Calculated properties

DFT-r2SCAN gives NaLiHg2F6 in R-3 an energy offset between the first and second valence bands of 0.00 eV.
r2SCAN+rVV10 gives tetragonal CsAuBr3 perovskite an energy offset between the first and second valence bands of 0.85 eV.
r2SCAN+rVV10 predicts that KBa2PaS5 in Immm has an energy offset between the first and second valence bands of 0.37 eV.
DFT-r2SCAN gives CaMg3GeN4 in I4_1/a an energy offset between the first and second valence bands of 0.00 eV.
r2SCAN+rVV10 gives Tl2NbOF5 in I4mm an energy offset between the first and second valence bands of 0.23 eV.
r2SCAN+rVV10 gives C30H34O2 in P-1 an energy offset between the first and second valence bands of 0.16 eV.
r2SCAN+rVV10 predicts that Na2SmYTe4 in P2/m has an energy offset between the first and second valence bands of 0.00 eV.
r2SCAN+rVV10 predicts that SrAl2Te4 in I422 has an energy offset between the first and second valence bands of 0.01 eV.
DFT-r2SCAN gives RbK2ScV2O8 in P-3m1 an energy offset between the first and second valence bands of 0.00 eV.
DFT-r2SCAN predicts that BaMg2H6 in P4/mmm has an energy offset between the first and second valence bands of 0.59 eV.
DFT-r2SCAN predicts that In(SeO3)(OH) in P-1 has an energy offset between the first and second valence bands of 0.06 eV.
DFT-r2SCAN gives RbSb(SO4)2 in R32 an energy offset between the first and second valence bands of 0.54 eV.
r2SCAN+rVV10 gives In3AsP2 in Cc an energy offset between the first and second valence bands of 0.00 eV.
DFT-r2SCAN predicts that AlRhSe3 in Pnma has an energy offset between the first and second valence bands of 0.00 eV.
DFT-r2SCAN predicts that RbSr(BH4)3 in Pna2_1 has an energy offset between the first and second valence bands of 0.00 eV.
r2SCAN+rVV10 gives Sr4SeS3 in C2/m an energy offset between the first and second valence bands of 0.00 eV.
r2SCAN+rVV10 predicts that C12H9AgN4O3 in P-1 has an energy offset between the first and second valence bands of 0.20 eV.
DFT-r2SCAN predicts that SrNb2S4 in Pbcm has an energy offset between the first and second valence bands of 0.47 eV.
DFT-r2SCAN predicts that Ba2ScO3F in P4/nmm has an energy offset between the first and second valence bands of 0.00 eV.
DFT-r2SCAN gives sodium hydrogen selenate (NaHSeO4) in P2_1/c an energy offset between the first and second valence bands of 0.00 eV.
DFT-r2SCAN gives SrLa2Sc2O7 in I4/mmm an energy offset between the first and second valence bands of 0.00 eV.
r2SCAN+rVV10 predicts that In5S4 in Pa-3 has an energy offset between the first and second valence bands of 0.00 eV.
DFT-r2SCAN gives Cd2(BO3)F in Pnma an energy offset between the first and second valence bands of 0.08 eV.
r2SCAN+rVV10 gives K(NH3)2NH2 in C2221 an energy offset between the first and second valence bands of 0.00 eV.